First-principles data

According to HSE06, Zr3AlN (Cmcm) (+2% uniaxial strain along [010]) has a computed energy gap of 0.0 eV.
According to rev-vdW-DF2, Hf3TiSe7Te (P3m1) has a computed energy gap of 0.0 eV.
At the HSE06 level, tetragonal Ru4TiGe3 (I4/mmm) shows a computed energy gap of 0.0 eV.
According to r2SCAN, Gd4PdO7 (C2/m) has a computed energy gap of 0.8 eV.